{"formula": "Hf2RhPdSnAs", "sg": "R3m", "xc": "DFT-r2SCAN", "magnetization M [μB per atom]": 0.00}
{"formula": "RbTa8C4Se8", "sg": "P3m1", "xc": "DFT-r2SCAN", "magnetization M [μB per atom]": 0.00}
{"formula": "Al8Cr7Se20", "sg": "R3m", "xc": "r2SCAN+rVV10", "remark": "the magnetic order is undecided", "magnetization M [μB per atom]": 0.74}
{"formula": "Sc10C4O7", "sg": "P-1", "xc": "DFT-r2SCAN", "magnetization M [μB per atom]": 0.00}
{"formula": "Sr8Ca8Y7Ru8O45(BO3)", "sg": "P1", "xc": "DFT-HSE06", "remark": "the magnetic order is undecided", "magnetization M [μB per atom]": 0.00}
{"formula": "CsBa6Ru3Os2O18", "sg": "P-3m1", "xc": "DFT-PBEsol", "magnetization M [μB per atom]": 0.01}
{"formula": "alpha-NiMoO4", "xc": "r2SCAN+rVV10", "magnetization M [μB per atom]": 0.00}
{"formula": "AgZn2InTe4", "sg": "I-42m", "xc": "HSE06+D3", "magnetization M [μB per atom]": 0.00}
{"formula": "RaBiO2(BO3)", "sg": "P-62c", "xc": "DFT-r2SCAN", "magnetization M [μB per atom]": 0.00}
{"formula": "Ba24LaO25", "sg": "I4/m", "xc": "DFT-r2SCAN", "magnetization M [μB per atom]": 0.00}
{"formula": "In2Ta3HS6", "sg": "P-3c1", "xc": "r2SCAN+rVV10", "magnetization M [μB per atom]": 0.00}
{"formula": "MnHfN2", "sg": "Pna21", "xc": "DFT-HSE06", "magnetization M [μB per atom]": 0.00}
{"formula": "Cs2CuTaSe4", "sg": "Pmmn", "xc": "r2SCAN+rVV10", "magnetization M [μB per atom]": 0.00}
{"formula": "Li2H4SeO6", "sg": "C2/m", "xc": "r2SCAN+D4", "magnetization M [μB per atom]": 0.00}
{"formula": "CsBiMo2O8", "sg": "Pccm", "xc": "DFT-r2SCAN", "magnetization M [μB per atom]": 0.00}
{"formula": "YGeTe3", "sg": "P21/c", "xc": "DFT-r2SCAN", "magnetization M [μB per atom]": 0.00}
{"formula": "Sc2V3O6", "sg": "C2/m", "xc": "DFT-HSE06", "magnetization M [μB per atom]": 0.00}
{"formula": "Sr2CuO2I2", "sg": "I4/mmm", "xc": "r2SCAN+U+rVV10", "magnetization M [μB per atom]": 0.00}
{"formula": "Ca3Al2As4", "sg": "Pnnm", "xc": "r2SCAN+rVV10", "magnetization M [μB per atom]": 0.00}
{"formula": "InSbO2F4", "sg": "P21/c", "xc": "r2SCAN+rVV10", "magnetization M [μB per atom]": 0.00}
{"formula": "rock-salt NdO", "xc": "DFT-r2SCAN", "remark": "4f moments left out", "magnetization M [μB per atom]": 0.00}
{"formula": "L12 YbAl3", "xc": "DFT-PBEsol", "magnetization M [μB per atom]": 0.00}
{"formula": "CoGa7Sb8", "sg": "F-43m", "xc": "r2SCAN+rVV10", "magnetization M [μB per atom]": 0.13}
{"formula": "Ni3P2", "sg": "Cmcm", "xc": "DFT-r2SCAN", "magnetization M [μB per atom]": 0.00}
{"formula": "ZnNiGeO4", "sg": "P4122", "xc": "r2SCAN+U", "magnetization M [μB per atom]": 0.00}
{"formula": "Pt3Si", "sg": "Immm", "xc": "DFT-r2SCAN", "magnetization M [μB per atom]": 0.00}
{"formula": "LiMgCdAlS4", "sg": "Pc", "xc": "r2SCAN+rVV10", "magnetization M [μB per atom]": 0.00}
{"formula": "Ba16InAl7TaSb7S40", "sg": "Cm", "xc": "HSEsol", "magnetization M [μB per atom]": 0.00}
{"formula": "Zr7W2Ge2C8", "sg": "P63/mmc", "xc": "DFT (LDA)", "magnetization M [μB per atom]": 0.00}
{"formula": "RaNbO3", "sg": "Pm-3m", "xc": "DFT-r2SCAN", "magnetization M [μB per atom]": 0.00}
{"formula": "Cs2SnWN4", "sg": "Imm2", "xc": "r2SCAN+rVV10", "magnetization M [μB per atom]": 0.00}
{"formula": "KBiO3", "sg": "R-3c", "xc": "DFT-HSE06", "magnetization M [μB per atom]": 0.00}